Task: estimate the HSE06-D3(BJ)//r2SCAN+rVV10 with a CCSD(T) cluster correction result for the etch step (*O)2SiF2 + SF4(g) → (*O)SiF3 + *OSF3 (SF4 breaking the Si-O back bond; once the site has reacted with 1 HF) on amorphous SiO₂ surface bearing 4.1 OH per square nanometer (at the Si that starts bonded to F at 1.57, F at 1.58, O at 1.59 and O at 1.61 Å, whose 1.61 Å bond breaks, 1.45 nm² cell) (remark: r2SCAN+rVV10 missed its lab check on barriers; a higher saddle may lie on the way; a lower path may exist; one patch of a glass that a learned potential made; one site of one small amorphous model; the surface is metastable, as it has a lower form).
Answer: E(TS) − E(adsorbed reactants) 0.82 eV, barrier height relative to the separated reactants 0.26 eV and reverse barrier 0.57 eV